DFT results

- Gd2B3C2 (Cmmm): r²SCAN cell volume per atom 12.4 Å³ per atom